Calculated properties

r²SCAN run on Na2AlH5 (space group P4/mmm), +2.4% biaxial strain in the (110) plane finished: average electron effective mass = 0.45 m0
GGA-PBEsol run on K2InYI6 (space group R3) finished: average electron effective mass = 0.71 m0
r²SCAN run on Hf2O8TiZr (space group P-42m) (remark: doubtful) finished: average electron effective mass = 2.03 m0
r²SCAN run on MgWN2 (space group P63/mmc), -1% biaxial strain in the (0001) plane (remark: doubtful: two programs disagree under PBEsol) finished: average electron effective mass = 0.62 m0
GGA-PBEsol run on strontium orthovanadate (Sr3V2O8) (space group R-3m), +3% biaxial strain parallel to (0001) finished: average electron effective mass = 2.00 m0
GGA-PBEsol run on Au2Cl8CsK (space group C2) (remark: doubtful) finished: average electron effective mass = 6.42 m0
optB86b-vdW run on xenon (Xe) (space group Fm-3m), at 4.5 GPa finished: average electron effective mass = 0.44 m0
optB86b-vdW run on α-perfluoromethane, at 0.5 GPa finished: average electron effective mass = 0.68 m0